Computed values

Ag2S3SeSiSr (P1); rev-vdW-DF2; CBM effective mass: 0.23 mₑ